Relaxed structures from a DFT study of the C11b MoSi2(110) / 7 atomic planes of N-terminated rock-salt TaN(111) / C11b MoSi2(110) junction

They can include metastable forms and reference structures, such as a clean host or a free molecule. Learned potentials proposed many of the starting structures, and made any amorphous part.

One of the parted halves (15 Mo, 28 N, 30 Si and 21 Ta atoms), relaxed in r2SCAN with the first 18 atoms held:
94
Lattice="7.9539 0 0 -3.977 6.9025 0 0 0 43" pbc="T T F"
Si -0.418 1.15 5.343
Mo 2.254 1.15 5.343
Si 4.926 1.15 5.343
Mo -1.723 3.451 5.343
Si 0.949 3.451 5.343
Si 3.559 3.451 5.343
Si -3.028 5.752 5.343
Si -0.418 5.752 5.343
Mo 2.254 5.752 5.343
Si 0.949 1.15 7.594
Si 3.559 1.15 7.594
Mo 6.231 1.15 7.594
Si -0.418 3.451 7.594
Mo 2.254 3.451 7.594
Si 4.926 3.451 7.594
Mo -1.723 5.752 7.594
Si 0.949 5.752 7.594
Si 3.559 5.752 7.594
Mo 2.253 1.146 9.824
Mo -1.724 3.455 9.826
Mo 2.256 5.751 9.817
Si -0.411 1.147 9.851
Si 4.922 1.15 9.855
Si 0.943 3.452 9.855
Si 3.566 3.454 9.852
Si -3.033 5.752 9.86
Si -0.418 5.751 9.86
Mo 6.225 1.148 12.055
Si 0.939 1.155 12.115
Si 3.576 1.159 12.106
Si -0.404 3.44 12.118
Si 4.906 3.442 12.121
Mo 2.252 3.452 12.058
Mo -1.721 5.751 12.103
Si 0.928 5.754 12.083
Si 3.587 5.751 12.121
Mo 2.282 5.76 14.225
Mo 2.244 1.185 14.266
Mo -1.739 3.414 14.274
Si 0.979 3.514 14.337
Si 4.933 1.132 14.352
Si -0.404 1.153 14.364
Si 3.536 3.435 14.387
Si -0.392 5.762 14.378
Si -3.046 5.719 14.465
Ta -1.684 5.545 16.732
Ta 1.582 1.745 16.801
Ta 6.311 2.477 16.797
Ta 2.918 6.109 16.762
N -0.308 1.046 16.937
N -0.743 3.989 17.549
N 4.45 5.076 17.528
N 2.511 0.347 17.667
N 2.086 3.343 17.796
N 1.291 6.139 17.801
N 4.716 2.15 17.851
Ta 3.858 3.653 18.698
Ta 0.772 4.489 18.918
Ta 4.166 0.461 19.014
N -0.599 5.703 19.987
N 3.076 1.882 20.234
N 0.174 2.777 20.24
N 2.479 4.699 20.209
N 5.739 0.882 20.299
N 5.189 3.74 20.399
N -3.297 6.699 20.392
Ta -0.458 1.109 21.239
Ta -0.949 4.203 21.324
Ta 1.22 5.988 21.343
Ta 2.497 0.124 21.379
Ta 1.884 2.968 21.429
Ta 4.161 5.154 21.524
Ta 4.69 2.165 21.692
N 1.169 1.51 22.572
N 3.482 3.492 22.637
N -2.071 5.403 22.63
N 4.126 0.422 22.732
N 0.704 4.379 22.705
N 2.932 6.314 22.675
N 6.422 2.309 22.757
Ta 0.074 2.579 24.114
Ta 2.434 4.835 24.102
Ta -0.656 5.949 24.153
Ta 5.344 1.098 24.363
N 1.871 3.013 24.968
N -0.86 4.079 25.031
N 1.213 6.061 24.975
N 7.301 1.087 25.199
N 3.892 5.07 25.445
N -1.938 6.639 25.421
Ta 2.804 1.598 25.797
Ta 5.357 3.864 25.842
N 4.685 2.071 26.123
Ta -3.614 6.837 26.278

One of the parted halves (15 Mo, 28 N, 30 Si and 21 Ta atoms), relaxed in r2SCAN with the first 18 atoms held:
94
Lattice="7.9539 0 0 -3.977 6.9025 0 0 0 43" pbc="T T F"
Si -0.418 1.15 5.343
Mo 2.254 1.15 5.343
Si 4.926 1.15 5.343
Mo -1.723 3.451 5.343
Si 0.949 3.451 5.343
Si 3.559 3.451 5.343
Si -3.028 5.752 5.343
Si -0.418 5.752 5.343
Mo 2.254 5.752 5.343
Si 0.949 1.15 7.594
Si 3.559 1.15 7.594
Mo 6.231 1.15 7.594
Si -0.418 3.451 7.594
Mo 2.254 3.451 7.594
Si 4.926 3.451 7.594
Mo -1.723 5.752 7.594
Si 0.949 5.752 7.594
Si 3.559 5.752 7.594
Mo 2.253 1.147 9.826
Mo -1.724 3.456 9.827
Mo 2.256 5.752 9.819
Si -0.412 1.148 9.851
Si 4.922 1.15 9.853
Si 0.943 3.453 9.854
Si 3.566 3.455 9.851
Si -3.033 5.753 9.859
Si -0.418 5.751 9.859
Mo 6.225 1.15 12.057
Si 0.94 1.157 12.112
Si 3.576 1.161 12.104
Si -0.403 3.442 12.117
Si 4.906 3.443 12.118
Mo 2.252 3.454 12.061
Mo -1.722 5.752 12.106
Si 0.928 5.756 12.083
Si 3.586 5.753 12.12
Mo 2.278 5.765 14.23
Mo 2.244 1.187 14.268
Mo -1.735 3.416 14.276
Si 0.977 3.516 14.34
Si 4.931 1.136 14.354
Si -0.402 1.154 14.353
Si 3.537 3.44 14.381
Si -0.39 5.766 14.376
Si -3.049 5.72 14.461
Ta -1.683 5.551 16.719
Ta 1.582 1.745 16.797
Ta 6.319 2.485 16.783
Ta 2.899 6.121 16.769
N -0.305 1.054 16.945
N 4.437 5.081 17.512
N -0.755 3.998 17.565
N 2.513 0.345 17.66
N 4.71 2.147 17.83
N 2.066 3.353 17.813
N 1.291 6.141 17.841
Ta 3.859 3.639 18.652
Ta 4.159 0.479 19.024
Ta 0.747 4.453 18.961
N -0.587 5.733 19.978
N 3.027 1.858 20.22
N 2.401 4.725 20.211
N 5.758 0.884 20.316
N 0.154 2.86 20.291
N 5.143 3.843 20.388
N -3.344 6.786 20.481
Ta -0.505 1.25 21.243
Ta 2.453 0.104 21.366
Ta -1.021 4.263 21.363
Ta 3.954 5.134 21.444
Ta 1.166 6.067 21.426
Ta 1.957 3.02 21.525
Ta 4.621 2.197 21.684
N 4.02 0.378 22.811
N 1.183 1.437 22.779
N -1.473 2.571 22.783
N 3.47 3.675 22.847
N 0.681 4.437 22.808
N -2.164 5.458 22.786
N 2.927 6.496 22.791
Ta 2.957 1.918 23.955
Ta 5.718 0.894 24.058
Ta 5.147 3.783 24.123
Ta 0.002 2.855 24.277
Ta 2.359 4.766 24.314
Ta -0.46 5.868 24.318
Ta -3.307 6.834 24.306
N 4.669 2.168 25.111
N 1.758 3.121 25.127
N 4.097 5.163 25.145
N 2.364 0.24 25.156
N -0.498 1.171 25.153
N -1.07 4.184 25.155
N 1.267 6.114 25.175

One of the parted halves (15 Mo and 30 Si atoms), relaxed in r2SCAN with the first 18 atoms held:
45
Lattice="7.9539 0 0 -3.977 6.9025 0 0 0 43" pbc="T T F"
Mo 0.995 0.728 35.185
Si 3.667 0.728 35.185
Si 6.277 0.728 35.185
Si -0.311 3.029 35.185
Si 2.3 3.029 35.185
Mo 4.971 3.029 35.185
Si -1.677 5.33 35.185
Mo 0.994 5.33 35.185
Si 3.667 5.33 35.185
Si -0.31 0.728 37.437
Si 2.3 0.728 37.437
Mo 4.972 0.728 37.437
Si -1.677 3.029 37.437
Mo 0.994 3.029 37.437
Si 3.667 3.029 37.437
Mo -2.982 5.33 37.437
Si -0.311 5.33 37.437
Si 2.3 5.33 37.437
Si -0.294 0.728 28.444
Si 2.278 0.726 28.444
Si -1.699 3.028 28.444
Si 3.683 3.027 28.445
Si -0.294 5.328 28.444
Si 2.279 5.328 28.445
Mo 4.969 0.726 28.533
Mo 0.992 3.028 28.533
Mo -2.986 5.327 28.533
Mo 0.993 0.727 30.709
Si 3.668 0.727 30.662
Si 6.271 0.727 30.662
Si -0.309 3.028 30.662
Si 2.294 3.028 30.662
Mo 4.97 3.028 30.709
Si -1.683 5.329 30.662
Mo 0.993 5.329 30.71
Si 3.668 5.329 30.663
Si -0.32 0.728 32.932
Si 2.308 0.728 32.932
Mo 4.971 0.728 32.945
Si -1.669 3.029 32.932
Mo 0.994 3.028 32.946
Si 3.657 3.029 32.932
Mo -2.983 5.329 32.945
Si -0.32 5.329 32.932
Si 2.307 5.329 32.932
